monoclinic Fr₂Np₂O₇ (C2/m) was studied in r2SCAN+U, where its average Bader charge of Fr equals 0.91 e, its average Bader charge of Np equals 2.84 e and its average Bader charge of O equals -1.07 e.

Ca2MgZn4Ge3 (P-4m2) was studied in r²SCAN, where its color coordinate L* equals 77, its CIE a* equals 0.00, its CIELAB yellow-blue coordinate b* equals -1 and its C*ab equals 1.

Within r²SCAN, tetragonal CaLaSn (I4/mmm) is found to have a number of interstitial electrons per formula unit of 0.30.

Within r²SCAN, tetragonal Y₂Pd₃PtAl₄ (P4̄m2) (remark: metallic, and in good metals electrons carry most of the heat) is found to have a bulk/shear modulus ratio of 5.23, a P-wave velocity VP of 4.53 km s⁻¹, a sound velocity vT (shear mode) of 1.77 km s⁻¹, an average sound velocity of 2.00 km s⁻¹, a TD of 226 K and an amorphous limit of the lattice thermal conductivity of 0.64 W/m-K.

monoclinic Ti₂Ta₃Nb₂ (C2/m) was studied in r²SCAN, where its energy width ΔE of the hyperbolic window equals 0.00 eV and its mean interband ε″ (800–2500 nm) equals 47.

monoclinic SbAtBr₂ (C2/m) was studied in r2SCAN+rVV10 shifted to the HSE06 gap, where its static refractive index n(0) equals 2.67, its electronic part of the relative permittivity (εel) equals 7.11, its real part of the complex refractive index at 589 nm equals 3.11, its optical birefringence (λ → ∞) equals 0.332, its refractive-index anisotropy at 589 nm equals 0.633 and its photon energy at which the direct absorption coefficient reaches 1 μm⁻¹ equals 2.27 eV.

Within r2SCAN+rVV10, orthorhombic Sr₃PbH₂ (Cmcm) is found to have a Pb 6s PDOS per atom integrated over occupied states of 1.8, an occupied Pb 6s band center relative to the valence band maximum of -7.58 eV, a Pb 6p PDOS per atom integrated over occupied states of 4.4, an occupied Pb 6p band center relative to the valence band maximum of -0.71 eV, a H 1s PDOS per atom integrated over occupied states of 1.6 and an occupied H 1s band center relative to the valence band maximum of -3.79 eV.

Within r²SCAN, hexagonal La₁₀In₃As₃ (P6̄2m) is found to have a number of interstitial electrons per formula unit of 0.31.

B2 CaTl was studied in r²SCAN, where its average Bader volume per Ca atom equals 15.7 Å^3 and its average Bader volume per Tl atom equals 41.7 Å^3.

Within r²SCAN, monoclinic Ba₄Cu₂O₇ (P2₁/c) is found to have an average Bader charge of Ba of 1.53 e, an average Bader charge of Cu of 1.19 e and an average Bader charge of O of -1.22 e.

Within r²SCAN, orthorhombic Y₂PSe (Pmmn) is found to have an unscreened Drude plasma energy of 4.32 eV, a minimum Drude plasma frequency over polarization directions of 2.97 eV, an energy of the lowest plasmon mode of 1.76 eV, an interband absorption edge of 2.30 eV, a width of the transparent window on the high-energy side of the plasmon of 0.54 eV and a solar absorptance αs (opaque) of 54 %.

Within r²SCAN, orthorhombic Sr₇Ge₆ (Pnma) is found to have a Ge 4s PDOS per atom integrated over occupied states of 1.6, a barycentre of the filled part of the Ge 4s band referenced to the Fermi energy of -7.71 eV, a Ge 4p PDOS per atom integrated over occupied states of 3.7 and a barycentre of the filled part of the Ge 4p band referenced to the Fermi energy of -1.53 eV.